Calculated properties

4H-SiC in P6_3mc, Hg at the Si position, 4H polytype, charge +1, spin 3/2, on the hexagonal site of Si, about C3v symmetry, nucleus: Si with 4 C at 1.86 to 1.89 Å, 1.86 Å from the atom with the most spin, mean of 6 alike / HSE06 (remark: the isotropic part lacks core polarization) / isotropic ²⁹Si hyperfine coupling a: 7.46 MHz / axial ²⁹Si hyperfine coupling b (A∥ = a + 2b): -0.35 MHz
Si-I, defect pair of S on a lattice site and Zn on a lattice site, charge +1, spin 1/2, about Cs symmetry, nucleus: Si with 3 Si at 2.32 to 2.36 Å and 1 Zn at 2.41 Å, with the most spin, mean of 2 alike / HSE06 (remark: probably depends on the cell's size; the isotropic part lacks core polarization) / isotropic ²⁹Si hyperfine coupling a: -54.7 MHz / axial ²⁹Si hyperfine coupling b (A∥ = a + 2b): -21.5 MHz